the aqueous cleavage of the B-N bond of B(NH2)2-NHB(NH2)2 (a cluster model of boron nitride) by OH⁻ (3 further explicit waters, etchant at 1 mol/L, associative path) was studied in r²SCAN-D4/SMD//B3LYP-D4 (remark: this method missed its lab check), where its Gibbs energy of the reactant complex relative to the separated reactants (25 °C) equals 26.4 kJ/mol, its Gibbs energy of the first transition state relative to the separated reactants (B-O forms, 25 °C) equals 92.4 kJ/mol, its Gibbs energy of the first intermediate relative to the separated reactants (adduct, 25 °C) equals 51.7 kJ/mol, its Gibbs energy of the second transition state relative to the separated reactants (H transfer, 25 °C) equals 63.5 kJ/mol, its Gibbs energy of the second intermediate relative to the separated reactants (adduct, 25 °C) equals 62.6 kJ/mol and its Gibbs energy of the third transition state relative to the separated reactants (B-N breaks, 25 °C) equals 66.8 kJ/mol.
B substituting for C adjacent to Be substituting for Si in 4H-silicon carbide (most stable configuration of each charge state) was studied in HSE06 (remark: not checked against measurements), where its relaxation volume (charge -1, Fermi level at the valence band top) equals 4.2 Å³, its relaxation volume (charge -1, Fermi level at the conduction band bottom) equals 3.8 Å³, its slope of the formation energy with tensile biaxial strain in the (001) plane (charge -1, Fermi level at the valence band top) equals -47 meV/%, its slope of the formation energy with tensile strain under uniaxial stress along [100] (charge -1, Fermi level at the valence band top, minimum over orientations) equals -64 meV/% and its slope of the formation energy with tensile strain under uniaxial stress along [100] (charge -1, Fermi level at the valence band top, maximum over orientations) equals 4 meV/%.
Within r2SCAN, migration of the Zr interstitial in alpha-quartz germanium dioxide (#152) (path: the lowest for long-range travel along one line, charge +4) (remark: a rival form or path lies close; not checked against measurements) is found to have a migration volume (positive if pressure raises the barrier) of 4.2 Å³, a slope of the migration barrier with tensile biaxial strain in the (001) plane of -53 meV/%, a slope of the migration barrier with tensile strain under uniaxial stress along [100] (minimum over orientations) of -56 meV/% and a slope of the migration barrier with tensile strain under uniaxial stress along [100] (maximum over orientations) of 21 meV/%.
Within rev-vdW-DF2, the band of the symmetric C-H stretch of CH3 bonded to Si (2 modes per cell) at the reacting site after the step O-H* + SiMe3(NC4H8) → O-SiMe2(NC4H8)* + CH4 on hydroxylated (101) face of α-cristobalite SiO2 with 4.9 OH nm⁻² present as single silanols (A_cell = 1.6 nm²) (remark: not checked against measurements; the product may have lower forms) is found to have an infrared intensity (per cell, field normal to the surface) of 3.2 km/mol.
Within RPBE on rescaled rev-vdW-DF2 geometries, subsurface interstitial F under the Al/Ru-terminated RuAl(110) surface (the most weakly bound atom of an adsorbed layer of 10.5 F atoms/nm² (8 per cell), with the others left on the surface, most stable site 2.15 to 4.3 Å deep) (remark: the same calculation in rev-vdW-DF2 missed its lab check on pure metals; metastable, as a structure with a displaced host atom lies over 1 eV lower; reference state: metastable, as a structure with a displaced host atom lies over 1 eV lower) is found to have an energy relative to F on the surface of 3.35 eV.
Within LAK on r²SCAN geometries, an H atom (neighbours Ga at 1.51 Å (which has 3 O), Zn at 2.15 Å (4 O); nearest O at 2.14 and 2.47 Å) at an O vacancy with one H 3.4 Å away (charge 0; as H on metal; the missing O was bonded to 2 Ga and 1 Zn; the metals nearest to the vacant site are Ga at 1.3 Å, Ga at 2.0 Å, Zn at 2.6 Å, Zn at 3.1 Å and Zn at 3.4 Å) in amorphous indium gallium zinc oxide with an atomic ratio of In:Ga:Zn = 1:1:2 (remark: not checked against measurements; a learned potential made the glass; this form is never the stable one in HSE06) is found to have an isotropic ¹H hyperfine coupling of 4.0 MHz, a principal ¹H hyperfine value (smallest in size) of 2.5 MHz, a principal ¹H hyperfine value (middle in size) of 3.2 MHz and a principal ¹H hyperfine value (largest in size) of 6.3 MHz.
Within RPBE on r²SCAN geometries, Be substituting for Mo in orthorhombic MoN (molybdenum mononitride) (#62) (element-rich limits at μi = μi(pure element) or where a vacancy formation energy reaches zero, other compounds neglected) (remark: not checked against measurements; the perfect host can distort, which makes this less sure) is found to have a solution energy (Mo-rich, Be from bulk Be) of 0.24 eV and a solution energy (N-rich, Be from bulk Be) of -0.20 eV.
Within PBEsol on HSE06 geometries, C substituting for O adjacent to Ga substituting for Zr in baddeleyite (zirconia) (charge 0, spin 1/2, on the O site with 3 Zr at a mean 2.09 Å, about C1 symmetry, nucleus: Zr with 7 O at 2.05 to 2.30 Å and 1 C at 2.76 Å, 2.76 Å from the atom with the most spin) (remark: this charge is never the stable one; the isotropic part lacks core polarization) is found to have an axial ⁹¹Zr hyperfine coupling b (A∥ = a + 2b) of -2.84 MHz.
Within ωB97M-V//ωB97X-D3(BJ), the gas-phase dissociation W(C2Me2)(CO)5⁺ → W(CO)5⁺ + MeC≡CMe (C2Me2: 2-butyne) (remark: not checked against measurements; far from the other functionals) is found to have a dissociation energy at 0 K of 2.41 eV.
Within rev-vdW-DF2, (CH3)2NNH2(ads) → CH3N(CH2)NH2(ads) + H(ads) on MeCp-covered Ir(111) (1.9 MeCp/nm²) (lateral cell area: 1.61 nm²) (remark: this method missed its lab check on clean surfaces' barriers; the clean surface's cell may differ in width) is found to have an energy of the transition state less that on the clean surface, both relative to the gas of 0.58 eV.
Within HISS, H-decorated N_Si near the (001) Si–Si3N4 interface (depth in Si = 9.0 Å, relative to interface 2) (remark: one site in one model; the passivant doesn't stay bonded at the defect; not checked against measurements) is found to have a passivation reaction energy (negative if exothermic) exchanging atoms with H2 molecules (Fermi level at mid-gap of Si) of -0.81 eV.
Within optB88-vdW//rev-vdW-DF2, the surface reaction CH3OH* → CH2OH* + H* over Rh(211) in the presence of 1.7 adsorbed acac groups per nm² (1.78 nm² cell, acac: acetylacetonate) (remark: not checked against measurements) is found to have a reaction energy (each species adsorbed separately) of -0.03 eV.
Co substituting for Cu at the coincidence interface of Al-terminated θ-CuAl2(001) with Ti(0001) (1.08 nm² of interface per solute atom, supercell with 3:15 surface cells, rotation angle 15°, in-plane strains in Ti of 0.1% and -3.6%) was studied in RPBE (remark: the same calculation in r2SCAN missed its lab check; an idealized interface, with no sites tried inside the Ti; the partner has distorted; the interface was relaxed in a higher electronic state; its electronic state is unsure; the conductor would break within itself first; the fracture surfaces are metastable), where its Rice-Wang change in the work of separation per solute atom (negative if embrittling) (solute on the Ti fracture surface) equals 1.67 eV.
Within HSE06, La substituting for Hf adjacent to Sn substituting for Hf in monoclinic hafnium oxide (#14) (charge 0, spin 1/2, about C1 symmetry, nucleus: O with 1 Sn at 2.00 Å, 1 Hf at 2.09 Å, 1 O at 2.14 Å and 1 La at 2.41 Å, 2.14 Å from the atom with the most spin) is found to have a principal ¹⁷O hyperfine value (smallest in size) of 6.96 MHz, a principal ¹⁷O hyperfine value (middle in size) of 7.77 MHz, a principal ¹⁷O hyperfine value (largest in size) of -178 MHz and a core-polarization part of the isotropic ¹⁷O hyperfine coupling of 53.2 MHz.
Mn on Si's site in Si2N2O (Cmc21) (charge -1, spin 2, about C1 symmetry) was studied in r²SCAN on HSE06 geometries, where its net spin on all the Mn atoms equals 3.61 electrons, its net spin on all the N atoms equals 0.19 electrons, its net spin on all the O atoms equals 0.11 electrons and its net spin on all the Si atoms equals 0.09 electrons.
Cd substituting for Ti in antiferrodistortive strontium titanate (M_tot = 0 μ_B at q = 0, M_tot = 1 μ_B at q = -1) was studied in HSE06 (remark: one charge is never the lowest (negative U); one vibration describes it poorly; depends on the cell's size; may include a distortion of the host itself; from an extrapolated curve; such values missed their lab check), where its Huang Rhys factor (charge 0, from the geometry of charge -1) equals 39 and its Huang Rhys factor (charge -1, from the geometry of charge 0) equals 110.
Ta at an interstitial site in trigonal W2C (ditungsten carbide) (#162) was studied in PBEsol on r²SCAN geometries (remark: not checked against measurements; it pushes an atom of W off its site), where its solution energy (against bulk Ta) equals 5.37 eV.
Randomly placed W atoms on Al sites in NiAl (Pm-3m) (11.8 per 100 lattice sites, or 24% of the Al sites) was studied in r²SCAN on PBEsol geometries, where its density of states at the Fermi level equals 0.54 states/(eV atom).
Within r²SCAN+rVV10, the reaction Se-Se + H2S → Se-SH + H-Se of one molecule with one Se-Se bond in GeSe2 glass (at one 2.34 Å bond picked for a low transition state and for a low product, with the attacked Se bonded to 1 Se and 1 Ge, and the leaving Se to 1 Se and 1 Ge at an angle of 101° to the bond) (remark: a learned potential made the glass; other bonds change too; a higher saddle may lie on the way; counted from a lower form of the glass) is found to have a zero-point correction to the transition-state energy (relative to the free gas and the empty glass) of 0.03 eV.
Within r2SCAN, a Si vacancy decorated with 3 H atoms near the interface of Si4O5N2 on Si(001) (depth in Si = 1.0 Å, relative to interface 1) (remark: one site in one model; this method missed its lab check) is found to have a Si-H bond length (charge state +1) of 1.479 Å, a harmonic Si-H stretch wavenumber (charge state +1) of 2246 cm-1, an anharmonic Si-H stretch wavenumber (charge state +1) of 2179 cm-1, a harmonic Si-D stretch wavenumber (charge state +1) of 1616 cm-1 and an anharmonic Si-D stretch wavenumber (charge state +1) of 1581 cm-1.
Within rev-vdW-DF2//r²SCAN+rVV10, the reaction OH(surface) + 1/2 Cl2(g) → Cl(surface) + 1/2 O2(g) + 1/2 H2(g) on GaN(10-10), with one OH on each top Ga and one H on each top N, after replacing 2.0 OH per nm² by Cl (0.99 nm² cell) (remark: not checked against measurements) is found to have a mean reaction energy (from zero up to this coverage) of 1.05 eV.
Within r²SCAN with a full core hole, an O atom (neighbours Ga at 1.79 Å (which has 4 O), Ga at 1.88 Å (5 O), Ga at 2.21 Å (5 O); 3.57 Å from the defect) at an O vacancy (charge +2; the missing O was bonded to 1 In, 2 Ga and 1 Zn; nearest metals In at 2.4 Å, Ga at 2.5 Å, Zn at 2.7 Å, Ga at 2.8 Å and Zn at 3.2 Å) in amorphous In-Ga-Zn oxide (In:Ga:Zn = 1:4:1) (1 eV broadening, energy scale calibrated to ZnO's measured peak) (remark: not checked against measurements; a learned potential made the glass; includes a lasting rearrangement of the glass) is found to have a peak cross-section of the O K-edge absorption (1st of 3 peaks) of 1.21 Mb, a peak cross-section of the O K-edge absorption (2nd of 3 peaks) of 0.71 Mb and a peak cross-section of the O K-edge absorption (3rd of 3 peaks) of 0.45 Mb.
An O atom (bonded to 3 Ga; 3.65 Å from the defect) at interstitial H (charge +1; as a hydroxyl; nearest metals Ga at 2.3 Å, Ga at 2.5 Å, Ga at 2.5 Å, Ga at 2.7 Å and Ga at 3.2 Å) in amorphous In-Ga oxide (In:Ga = 1:5) was studied in r2SCAN (remark: such values missed their lab check; a learned potential made the glass), where its quadrupole coupling C_Q of ¹⁷O equals 5.50 MHz and its field-gradient asymmetry η equals 0.18.
an isolated Y adatom on Pd(111) was studied in transition-state theory on RPBE with PBEsol's prefactor (remark: the same calculation in r2SCAN+rVV10 missed its lab check on barriers; the slab's magnetism may be an artefact; only a scale, as the barrier is under 3 kT), where its rate per path of hopping in the easiest direction (100 °C) equals 1.1e+11 s⁻¹, its rate per path of hopping in the easiest direction (250 °C) equals 2.4e+11 s⁻¹ and its rate per path of hopping in the easiest direction (400 °C) equals 3.8e+11 s⁻¹.